First-principles data

freestanding (010)-oriented ZrO2 thin film 6 cation layers thick, cut from the ferroelectric orthorhombic Pca2_1 phase, polar along c, each face carrying 1 HCl per 27 Å² surface cell by r2SCAN+rVV10 (remark: the same calculation in HSE06 missed its lab check; sensitive to the arrangement of H; the k-mesh can miss a band edge) -> ionisation energy (from the bulk band edge, mean of both faces) 8.28 eV
a free-standing (111) film of 5 cation layers cut from polar orthorhombic (Pca21) HfO2, polar axis c, in-plane lattice relaxed, with areas as cut, with 1 × (OH⁻ added on the positive face and H⁺ added on the negative face) per 45 Å² cell by r2SCAN+rVV10 (remark: the same calculation in HSE06 missed its lab check; sensitive to the arrangement of H; the k-mesh can miss a band edge) -> ionisation energy (from the bulk band edge, polarization's positive face) 6.63 eV, ionisation energy (from the bulk band edge, polarization's negative face) 6.59 eV